Simulation summary

Within r2SCAN molecular dynamics, the recoil ejection of NH2 from the surface of aminated monoclinic HfO2(001), with 3.8 bridging NH2 and 3.8 bridging OH per nm² (NH2 launched as a whole with 5.858 eV along the outward normal, its N having 2 bonds to surface Hf and lying 0.82 Å below the outermost atom, 1.06 nm² surface cell, T = 0 K, single trajectory) is found to have a kinetic energy of the NH2 along the normal (at 6.54 fs) of 4.83 eV, a kinetic energy of the NH2 along the normal (at 13.57 fs) of 3.28 eV, a kinetic energy of the NH2 along the normal (at 22.39 fs) of 1.98 eV, a kinetic energy of the NH2 along the normal (at 34.17 fs) of 1.09 eV, a kinetic energy of the NH2 along the normal (at 50.67 fs) of 0.65 eV and a kinetic energy of the NH2 along the normal (at 70.17 fs) of 0.49 eV.